Computed values

Within r2SCAN+U, Ba2GdUO6 (Fm-3m) is found to have a ρ_calc of 7.44 g/cm3.
Within HSE06, MgCO3 (R32) is found to have a net magnetic moment μ of 0.00 μB/atom.
Co3Si2O5(OH)4 (P31m) was studied in r2SCAN+U+rVV10, where its volume per atom equals 9.9 Å³/atom.
Within HSE06+D3, BiGaO3 (Cm) is found to have a volume per atom of 12.6 Å³/atom.
Within r2SCAN, Mn3Sn2Sb (Cmcm) is found to have a ρ_calc of 6.94 g/cm3, an atomization energy per atom of 3.21 eV per atom and a DOS(EF) of 0.321 per eV per atom.
EuClF (P4/nmm) was studied in r2SCAN+rVV10, where its volume per atom equals 19.0 Å³/atom.
Within r2SCAN, wolframite-type InVO4 (P2/c) is found to have a net magnetic moment μ of 0.00 μB/atom.
LiIrS2 (R-3m) was studied in r2SCAN, where its ρ_calc equals 6.78 g/cm3, its energy above the convex hull of competing phases equals 63 meV/atom and its atomization energy per atom equals 4.48 eV per atom.
KLuTe2 (P6_3/mmc) was studied in HSE06, where its calculated smallest direct band-gap energy Eg,dir equals 3.00 eV, its ρ_calc equals 5.59 g/cm3 and its energy above the convex hull of competing phases equals 6 meV/atom.
Li8SnO6 (R-3) was studied in PBE, where its ΔEf equals -1.87 eV per atom.
Ca3Fe2Ir2O12 (P1) was studied in r2SCAN+rVV10, where its ΔEf equals -1.86 eV per atom.
Within r2SCAN, Ta3Ni3B2P (P-62m) is found to have a volume per atom of 11.6 Å³/atom.
NaAgFe2O4 (P-3m1) was studied in r2SCAN+U, where its ΔEf equals -1.48 eV per atom.
Ag2CaZrO4 (C2/m) was studied in PBE, where its ΔEf equals -2.08 eV per atom.
Li6Rh3Si (P-6m2) was studied in PBE, where its ΔEf equals -0.24 eV per atom.
LiMn2AgN (P4/mmm) was studied in r2SCAN, where its ρ_calc equals 6.08 g/cm3, its atomization energy per atom equals 3.52 eV per atom and its DOS(EF) equals 0.291 per eV per atom.